{"formula": "Y4AuAl3", "sg": "P4/mmm", "case": "neutral Y interstitial, supercell size: 32 atoms", "xc": "r2SCAN+SOC", "remark": "doubtful", "near-Fermi-level density of states (DOS, window half-width ≈ 0.4 eV) [states/eV per atom]": 0.613}
{"formula": "K2PbSnGeSe4", "sg": "Cm", "xc": "DFT-r2SCAN", "formation energy [eV/atom]": -0.8}